Calculated properties

r2SCAN predicts that a (110)-oriented Na<sub>3</sub>Au<sub>2</sub>Bi<sub>3</sub> surface [No. 63] has a γ<sub>surf</sub> of 0.34 J/m^2.

r2SCAN gives a (041)-oriented LaSnH surface [No. 63] a γ<sub>surf</sub> of 0.79 J/m^2.

r2SCAN predicts that the (310) surface of La5Ru3Ga2 [I213] has a γ<sub>surf</sub> of 1.05 J/m^2.

r2SCAN gives a (001)-oriented Ti<sub>4</sub>TaIr surface [No. 123] a γ<sub>surf</sub> of 2.03 J/m^2.